## α-quartz SiO2 [P3221], Ga on Si's site next to Mg on Si's site, charge 0, spin 1/2, about C1 symmetry, nucleus: Mg with 4 O at 1.83 to 2.27 Å, part of the defect, 2.13 Å from the atom with the most spin
HSE06 results
remark: the isotropic part lacks core polarization
smallest-magnitude principal value of the ²⁵Mg hyperfine tensor: 1.31 MHz
²⁵Mg principal hyperfine coupling constant of intermediate magnitude: 2.02 MHz
principal value of A(²⁵Mg) with the greatest magnitude: 2.07 MHz